Computed values

| formula | space group | functional | result |
|---|---|---|---|
| hexagonal Nb4ZnGeC2 | P-6m2, hexagonal | DFT (r2SCAN) | imaginary part of the interband dielectric function at 3 eV 18; imaginary part of the interband dielectric function at 5 eV 9.7 |
| tetragonal Mg3Pd4Zn4 | I4/mmm, tetragonal | DFT (r2SCAN) | imaginary part of the interband dielectric function at 0.5 eV 71; imaginary part of the interband dielectric function at 0.75 eV 43; imaginary part of the interband dielectric function at 1 eV 33; imaginary part of the interband dielectric function at 1.25 eV 24; imaginary part of the interband dielectric function at 1.5 eV 12; imaginary part of the interband dielectric function at 2 eV 6.0 |
| orthorhombic MgNiSn2 | Cmmm, orthorhombic | DFT (r2SCAN) | imaginary part of the interband dielectric function at 3 eV 20; imaginary part of the interband dielectric function at 5 eV 5.9 |
| hexagonal VCr2B6 | P6/mmm, hexagonal | DFT (r2SCAN) | imaginary part of the interband dielectric function at 0.5 eV 58; imaginary part of the interband dielectric function at 0.75 eV 59; imaginary part of the interband dielectric function at 1 eV 52; imaginary part of the interband dielectric function at 1.25 eV 31; imaginary part of the interband dielectric function at 1.5 eV 29; imaginary part of the interband dielectric function at 2 eV 22 |
| tetragonal AuSnBi2 | P4/nmm, tetragonal | r²SCAN+rVV10 | imaginary part of the interband dielectric function at 0.5 eV 69; imaginary part of the interband dielectric function at 0.75 eV 58; imaginary part of the interband dielectric function at 1 eV 47; imaginary part of the interband dielectric function at 1.25 eV 38; imaginary part of the interband dielectric function at 1.5 eV 30; imaginary part of the interband dielectric function at 2 eV 25 |
| orthorhombic Sc3CoB7 | Cmcm, orthorhombic | DFT (r2SCAN) | imaginary part of the interband dielectric function at 3 eV 16; imaginary part of the interband dielectric function at 5 eV 8.4 |
| tetragonal NbNi8 | I4/mmm, tetragonal | DFT (r2SCAN) | imaginary part of the interband dielectric function at 0.5 eV 90; imaginary part of the interband dielectric function at 0.75 eV 55; imaginary part of the interband dielectric function at 1 eV 49; imaginary part of the interband dielectric function at 1.25 eV 47; imaginary part of the interband dielectric function at 1.5 eV 40; imaginary part of the interband dielectric function at 2 eV 32 |
| monoclinic MgCuAu3 | C2/c, monoclinic | DFT (r2SCAN) | imaginary part of the interband dielectric function at 3 eV 7.1; imaginary part of the interband dielectric function at 5 eV 4.9 |